Ba2PtPd intermetallic (P21/m), (100) face, slab thickness = 17.1 Å; DFT-PBEsol; surface formation energy 0.64 J/m2
V5Ru6Zn intermetallic (Cmmm), (010) face, slab thickness = 18.9 Å; PET-MAD-S 1.6 (machine-learned potential); surface formation energy 2.69 J/m2
RhLaGeO (P4/nmm), (100) face, slab thickness = 4.1 Å; DFT-PBEsol; surface formation energy 1.23 J/m2
MgScCu2 intermetallic (Fm-3m), (110) face, slab thickness = 6.7 Å; TM (remark: doubtful: it includes the strain energy of another functional's geometry); surface formation energy 1.53 J/m2
Ga2Al3P5 (R3m), (11-20) surface, 3.9 Å film; DFT-HSE06; surface formation energy 0.73 J/m2
ZrTiMn4 intermetallic (P-3m1), (10-10) face, slab thickness = 4.1 Å; DFT-PBEsol (remark: doubtful); surface formation energy 2.80 J/m2
NiYb intermetallic (Pnma), (010) face, slab thickness = 9.7 Å; DFT-PBEsol (remark: doubtful); surface formation energy 1.37 J/m2
PtNiSb4 (P2/m), (110) surface, 9.5 Å film; DFT-PBEsol; surface formation energy 0.75 J/m2
Ba2Ag2Sn intermetallic (C2/c), (010) face, slab thickness = 9.4 Å; BLYP+D3 (remark: doubtful: it includes the strain energy of another functional's geometry); surface formation energy 1.05 J/m2
Ti2ZnN (titanium zinc nitride) (P63/mmc), (10-10) face, slab thickness = 7.8 Å; PET-MAD-S 1.6 (machine-learned potential); surface formation energy 2.45 J/m2
CsClF6 (R-3), (11-20) surface, 11.8 Å film; r2SCAN+SOC (remark: doubtful: it includes the strain energy of another functional's geometry); surface formation energy 0.09 J/m2
FeAsO4 (Pmn21), (100) surface, 11.6 Å film; MACE-MPA-0 (machine-learned potential) (remark: not the ground state); surface formation energy 0.45 J/m2